| crystal | space group | case | theory | remark | result |
|---|---|---|---|---|---|
| AlB4N4P | R3m | +2.4% shear strain between [11-20] and [1-100] | HSE06 | doubtful | calculated bandgap 0.3 eV |
| PtPdSi | F-43m | - | PET-OMAD-S (machine-learned potential) | without LO-TO splitting | highest optical phonon frequency at Γ 326 cm^-1 |
| BeCuAgGeS4 | I-4 | - | CAM-B3LYP+SOC | - | calculated lowest direct bandgap 4.550 eV |
| Mo-Pt-Al compound Mo5PtAl2 | P-4m2, tetragonal | with the lattice vectors of Mo5CuAl2 | HISS | - | calculated bandgap 0.0 eV |